Computed values

Crystal	Symmetry	Method	Result
Cu2CdSiTe2Se2	C2	the study of doping limits (r2SCAN+rVV10, against HSE06's band edges)	p-type pinning level E<sub>pin</sub> − E<sub>VBM</sub> -0.09 eV; n-type pinning energy below the CBM 0.78 eV
ordered Sr<sub>0.8</sub>Ca<sub>0.2</sub>O	R-3m, rhombohedral	the study of doping limits (r2SCAN+rVV10, against HSE06's band edges)	p-type pinning level E<sub>pin</sub> − E<sub>VBM</sub> 0.11 eV; n-type pinning energy below the CBM -0.36 eV
2H β-GaSe	-	the study of doping limits (r2SCAN+rVV10, against HSE06's band edges)	p-type pinning level E<sub>pin</sub> − E<sub>VBM</sub> -0.80 eV
CaZn<sub>2</sub>Sb<sub>2</sub>	P-3m1, trigonal	the study of doping limits (r2SCAN, against HSE06's band edges)	p-type pinning level E<sub>pin</sub> − E<sub>VBM</sub> -0.80 eV; n-type pinning energy below the CBM 0.05 eV; minimum of the electron and hole doping limits -0.80 eV
Cu<sub>2</sub>HgSiSe<sub>3</sub>S	Pmn2<sub>1</sub>, orthorhombic	the study of doping limits (r2SCAN, against HSE06's band edges)	p-type pinning level E<sub>pin</sub> − E<sub>VBM</sub> 0.09 eV; n-type pinning energy below the CBM 0.454 eV
Rb2MoO4	C2/m	the study of doping limits (r2SCAN+rVV10, against HSE06's band edges)	p-type pinning level E<sub>pin</sub> − E<sub>VBM</sub> 1.24 eV
Ag2BeSiSe4	Pc	the study of doping limits (r2SCAN, against HSE06's band edges)	p-type pinning level E<sub>pin</sub> − E<sub>VBM</sub> 0.05 eV; n-type pinning energy below the CBM 1.137 eV
ordered Mg<sub>0.5</sub>Cd<sub>0.5</sub>Se	Pna2<sub>1</sub>, orthorhombic	the study of doping limits (r2SCAN, against HSE06's band edges)	p-type pinning level E<sub>pin</sub> − E<sub>VBM</sub> 0.07 eV; n-type pinning energy below the CBM -0.49 eV
Ba<sub>2</sub>LuNbO<sub>6</sub>	Fm-3m, cubic	the study of doping limits (r2SCAN, against HSE06's band edges)	p-type pinning level E<sub>pin</sub> − E<sub>VBM</sub> 1.00 eV; n-type pinning energy below the CBM -0.01 eV
chalcopyrite ZnSiP<sub>2</sub>	-	the study of doping limits (r2SCAN, against HSE06's band edges)	p-type pinning level E<sub>pin</sub> − E<sub>VBM</sub> -0.08 eV; n-type pinning energy below the CBM -0.066 eV
tetragonal Y<sub>2</sub>Ge<sub>2</sub>O<sub>7</sub>	-	the study of doping limits (r2SCAN, against HSE06's band edges)	p-type pinning level E<sub>pin</sub> − E<sub>VBM</sub> 1.94 eV; n-type pinning energy below the CBM 0.97 eV
Y2(CN2)NBr	Cmmm	the study of doping limits (r2SCAN+rVV10, against HSE06's band edges)	p-type pinning level E<sub>pin</sub> − E<sub>VBM</sub> 0.49 eV
MgAl<sub>2</sub>SiN<sub>4</sub>	Pmn2<sub>1</sub>, orthorhombic	the study of doping limits (r2SCAN, against HSE06's band edges)	p-type pinning level E<sub>pin</sub> − E<sub>VBM</sub> 1.77 eV; n-type pinning energy below the CBM 1.19 eV
CuGeAsS	Pmn21	the study of doping limits (r2SCAN+rVV10, against HSE06's band edges)	p-type pinning level E<sub>pin</sub> − E<sub>VBM</sub> -0.96 eV; n-type pinning energy below the CBM 0.031 eV
ordered MoTe<sub>0.5</sub>Se<sub>1.5</sub>	P2<sub>1</sub>/m, monoclinic	the study of doping limits (r2SCAN+rVV10, against HSE06's band edges)	p-type pinning level E<sub>pin</sub> − E<sub>VBM</sub> -1.13 eV; n-type pinning energy below the CBM -0.96 eV
Ba5(BO3)3Cl	C2221	the study of doping limits (r2SCAN, against HSE06's band edges)	p-type pinning level E<sub>pin</sub> − E<sub>VBM</sub> 0.69 eV
MgHgZn<sub>2</sub>Se<sub>4</sub>	I-42m, tetragonal	the study of doping limits (r2SCAN, against HSE06's band edges)	p-type pinning level E<sub>pin</sub> − E<sub>VBM</sub> 0.00 eV; n-type pinning energy below the CBM 0.04 eV
Ga<sub>2</sub>GeSe	P-4m2, tetragonal	the study of doping limits (r2SCAN+rVV10, against HSE06's band edges)	p-type pinning level E<sub>pin</sub> − E<sub>VBM</sub> 0.00 eV; n-type pinning energy below the CBM 0.061 eV
CuIn<sub>2</sub>S<sub>3</sub>I	P1, triclinic	the study of doping limits (r2SCAN, against HSE06's band edges)	p-type pinning level E<sub>pin</sub> − E<sub>VBM</sub> 0.37 eV; n-type pinning energy below the CBM 0.558 eV
Mg<sub>2</sub>CdZnS<sub>4</sub>	Pmn2<sub>1</sub>, orthorhombic	the study of doping limits (r2SCAN, against HSE06's band edges)	p-type pinning level E<sub>pin</sub> − E<sub>VBM</sub> 0.21 eV; n-type pinning energy below the CBM -0.07 eV
ZnZrNb<sub>2</sub>O<sub>8</sub>	P2, monoclinic	the study of doping limits (r2SCAN, against HSE06's band edges)	p-type pinning level E<sub>pin</sub> − E<sub>VBM</sub> 2.41 eV
SrWN<sub>3</sub>	P2<sub>1</sub>/c, monoclinic	the study of doping limits (r2SCAN, against HSE06's band edges)	p-type pinning level E<sub>pin</sub> − E<sub>VBM</sub> 0.56 eV; n-type pinning energy below the CBM -0.19 eV
Sb<sub>6</sub>O<sub>8</sub>S	R-3, rhombohedral	the study of doping limits (r2SCAN, against HSE06's band edges)	p-type pinning level E<sub>pin</sub> − E<sub>VBM</sub> 1.29 eV
Si<sub>2</sub>Se	Cmcm, orthorhombic	the study of doping limits (r2SCAN+rVV10, against HSE06's band edges)	p-type pinning level E<sub>pin</sub> − E<sub>VBM</sub> -0.97 eV